First-principles data

## BaIn2 (P6/mmm)
DFT-r2SCAN results
magnetization M: 0.00 μ_B/atom